formula & space group & case & functional & remark & result \\
\hline
rhombohedral Cr3 Ni1 Ta2 & No. 166 & - & PET-OMat-S (machine-learned potential) & - & bulk modulus K 217 GPa \\
SrIn6Zn4 & P-6m2 & - & DFT-HSE06 & - & atomic volume 23.6 Å3/atom \\
monoclinic NiPS3 (nickel thiophosphate) & No. 12 & - & r2SCAN+rVV10 & - & ⟨d⟩ from the Ni site to its 6 NNs 2.445 Å \\
orthorhombic NaSe (sodium diselenide) & No. 64 & - & HSE03 & - & calculated energy band gap 1.64 eV \\
orthorhombic Cs1 Mg1 Pb1 Rb1 & No. 40 & lattice fixed to that of CsKMgPb & DFT-HSE06 & - & calculated direct gap Eg,dir 0.444 eV \\
orthorhombic Fe1 Ni1 O8 Sb2 & No. 65 & - & SevenNet-0 (machine-learned potential) & - & frequency of the lowest Γ-point optical mode (negative values denote imaginary frequencies) 118.0 cm^-1 \\
La4SbAs2Te & P2/m & - & PET-MAD-S 1.6 (machine-learned potential) & without LO-TO splitting & top zone-centre optical mode 149 cm^-1 \\
Cd2SnGeP2Bi2 & C2 & - & PET-OMat-S (machine-learned potential) & - & GH 15.20 GPa; Young's modulus (Voigt–Reuss–Hill average) 40.54 GPa; polycrystalline Poisson's ratio ν (Hill average) 0.334; longitudinal sound speed in the polycrystalline material 3.167 km s⁻¹; transverse acoustic velocity vT in polycrystalline form 1.583 km s⁻¹; Debye temperature from elastic constants 168.9 K \\
monoclinic Ga1 In3 O16 P4 & No. 5 & - & MN15-L & - & calculated direct gap Eg,dir 3.931 eV \\
tetragonal Ca2 Fe1 Ge3 Ir4 & No. 115 & - & DFT-r2SCAN & - & a-axis length 4.145 Å; c 10.35 Å; volumetric mass density 10.48 g/cm^3; average nearest-neighbor distance ⟨dNN⟩ 2.610 Å \\
tetragonal Pb1 Te2 Zn1 & No. 123 & - & N12-SX & - & calculated energy band gap 0.00 eV \\
monoclinic Co4 Pd3 Pt2 & No. 12 & - & DFT-PBEsol & without LO-TO splitting & top zone-centre optical mode 238 cm^-1 \\